Computed values

Within DFT (r2SCAN), A15 Nb$_3$Os is found to have a bulk modulus K of 237 GPa.

ordered Cs$_2$Te$_{0.25}$Se$_{0.75}$ in Pm, #6 was studied in DFT (r2SCAN), where its bulk modulus K equals 12 GPa.